Computed values

Calculations on an Ir atom occupying an Al lattice site in α-alumina (charge +3, spin 3/2, about C3 symmetry, nucleus: O with 3 Al at 1.92 to 2.15 Å and 1 Ir at 1.94 Å, 1.94 Å from the atom with the most spin, mean of 3 alike) with DD-PBE0 on HSE06 geometries yield an isotropic ¹⁷O hyperfine coupling a of -2.67 MHz, an axial ¹⁷O hyperfine coupling b (A∥ = a + 2b) of -3.70 MHz, a quadrupole coupling eQVzz/h of ¹⁷O of -4.86 MHz and a net spin on the atom (in its Voronoi cell) of 0.094 electrons.
With DD-PBE0 on HSE06 geometries, we obtain for the complex formed by a F atom occupying an O lattice site and a Mg atom occupying a Hf lattice site in polar orthorhombic hafnium oxide (No. 29) (charge 0, spin 1/2, on the O site with 3 Hf at a mean 2.10 Å, about C1 symmetry, nucleus: O with 3 Hf at 2.02 to 2.21 Å, 2.6 Å from the atom with the most spin) (remark: this charge is never the stable one; the electron may be partly the host's own) an isotropic ¹⁷O hyperfine coupling a of -12.0 MHz, an axial ¹⁷O hyperfine coupling b (A∥ = a + 2b) of -12.2 MHz, a quadrupole coupling eQVzz/h of ¹⁷O of 1.87 MHz and a net spin on the atom (in its Voronoi cell) of 0.069 electrons.
With PBEsol on HSE06 geometries, we obtain for Os on Zr's site in monoclinic ZrO2 (P21/c) (charge -1, spin 1/2, about C1 symmetry, nucleus: O with 1 Os at 2.02 Å and 2 Zr at 2.04 to 2.09 Å, 2.02 Å from the atom with the most spin) an isotropic ¹⁷O hyperfine coupling a of -2.63 MHz, an axial ¹⁷O hyperfine coupling b (A∥ = a + 2b) of -5.90 MHz, a quadrupole coupling eQVzz/h of ¹⁷O of -3.41 MHz and a net spin on the atom (in its Voronoi cell) of 0.040 electrons.
Calculations on the complex formed by a Sc atom occupying a Hf lattice site and the H interstitial in ordered Hf$_{0.5}$Zr$_{0.5}$O$_{2}$ (No. 7) (polar orthorhombic phase, Hf and Zr in alternate (001) planes, charge +1, spin 1/2, about C1 symmetry, nucleus: O with 1 Sc at 2.15 Å, 1 Hf at 2.26 Å and 1 Zr at 2.28 Å, with the most spin) with HSE yield an isotropic ¹⁷O hyperfine coupling a of -46.8 MHz, an axial ¹⁷O hyperfine coupling b (A∥ = a + 2b) of -122 MHz, a quadrupole coupling eQVzz/h of ¹⁷O of -13.8 MHz, a field-gradient asymmetry η of 0.03, a net spin on the atom (in its Voronoi cell) of 0.815 electrons and a net s spin on the atom (in its PAW sphere) of 0.012 electrons.
Calculations on a Zn atom occupying a Ge lattice site in rutile germanium dioxide (No. 136) (charge -1, spin 1/2, about D2h symmetry, nucleus: O with 2 Ge at 1.80 Å and 1 Zn at 2.02 Å, 2.02 Å from the atom with the most spin, mean of 2 alike) with DD-PBE0 on HSE06 geometries yield an isotropic ¹⁷O hyperfine coupling a of 7.19 MHz, an axial ¹⁷O hyperfine coupling b (A∥ = a + 2b) of 0.14 MHz, a quadrupole coupling eQVzz/h of ¹⁷O of 7.00 MHz and a net spin on the atom (in its Voronoi cell) of -0.004 electrons.
Calculations on the complex formed by a Fe atom occupying a Ga lattice site and a Zn atom occupying a Ga lattice site in beta-gallium oxide (No. 12) (charge -1, spin 5/2, on the Ga site with 4 O at a mean 1.84 Å and the Ga site with 6 O at a mean 2.00 Å, about C1 symmetry, nucleus: O with 3 Ga at 1.85 to 2.09 Å and 1 Fe at 2.15 Å, 2.15 Å from the atom with the most spin) with r2SCAN on HSE06 geometries (remark: in a test radical the isotropic part was over 25% off the all-electron value) yield an isotropic ¹⁷O hyperfine coupling a of -10.7 MHz and an axial ¹⁷O hyperfine coupling b (A∥ = a + 2b) of -2.75 MHz.